First-principles data

1T-platinum(IV) selenide (space group No. 164), two-dimensional crystal, 2-layer stack; rVV10; average distance from each atom to its closest neighbor 2.567 Å; geometric thickness (center to center of the outermost atoms) 8.015 Å; average interlayer distance d 5.326 Å
ordered Hf0.5Zr0.5N (space group No. 187), (11-20) slab, thickness t = 9.5 Å; PBEsol; calculated band gap Eg 0.00 eV